Calculated properties

With MACE-MPA-0 (machine-learned potential), we obtain for Co<sub>2</sub>B in I4/mcm (+1.6% biaxial strain in the (001) plane) an energy relative to the unstrained cell of 5.797 meV/atom and a mean in-plane stress, positive in tension of 6.519 GPa.

Calculations on ordered Ga<sub>0.5</sub>Al<sub>0.5</sub>BP<sub>2</sub> in Pm (-0.8% biaxial strain in the (100) plane) with MACE-MPA-0 (machine-learned potential) yield an energy relative to the unstrained cell of 1.177 meV/atom and a mean in-plane stress, positive in tension of -1.496 GPa.

With TM, we obtain for ordered AlAs<sub>0.5</sub>Sb<sub>0.5</sub> in P3m1 (+1% biaxial strain in the (0001) plane) an energy relative to the unstrained cell of 2.180 meV/atom and a mean in-plane stress, positive in tension of 1.347 GPa.

With r2SCAN, we obtain for MgTe in F-43m (-2% uniaxial strain along [110]) an energy relative to the unstrained cell of 1.694 meV/atom and a uniaxial stress, positive in tension of -0.809 GPa.